With HISS, we obtain for Cl on O's site in amorphous Ga-Zn oxide (Ga:Zn = 5:1) (at an O site originally bonded to Ga at 1.79 Å, Ga at 1.88 Å, Ga at 1.91 Å, Fermi level at the conduction band minimum, against ½Cl2 and ½O2) (remark: a learned potential made the glass; not checked against measurements; one site in one model; the ion has left its site, so it's more like an interstitial near a neutral vacancy) an energy of formation for charge state -1 of 1.82 eV.
With r²SCAN, we obtain for an O vacancy with 2 F atoms added near the interface between orthorhombic Hf₀.₅Zr₀.₅O₂(100) and amorphous Al₂O₃ (z = 0.7 Å into amorphous Al₂O₃, with z = 0 at interface 1) (remark: one site in one model; a metastable level in HSE06; the glass itself may hold the carrier; the same calculation in HSE06 missed its lab check) a thermodynamic transition level (+1/0) with respect to the valence band maximum of orthorhombic Hf₀.₅Zr₀.₅O₂ of 0.59 eV.
With r2SCAN on HSE06 geometries, we obtain for Rh on Mg's site in MgO (Fm-3m) (charge 0, spin 1/2, about D4h symmetry, nucleus: O with 5 Mg at 1.98 to 2.09 Å and 1 Rh at 2.28 Å, 2.28 Å from the atom with the most spin, mean of 2 alike) (remark: in a test radical the isotropic part was over 25% off the all-electron value) an isotropic part of the ¹⁷O hyperfine tensor of -85.2 MHz and an anisotropic ¹⁷O hyperfine coupling constant b (A∥ = a + 2b) of -15.9 MHz.
With r²SCAN, we obtain for V_O–S complex near the a-Al₂O₃/a-In₃GaZn₂O₈ interface (z = 0.4 Å into amorphous In₃GaZn₂O₈, with z = 0 at interface 1) (remark: one site in one model; shallow levels aren't counted; the passivant doesn't stay bonded at the defect; includes a wider rearrangement of the stack; a more oxidized form may be more stable; its depth differs with its charge) an equilibrium trap charge state with EF at Ev of a-In₃GaZn₂O₈ of 6 e.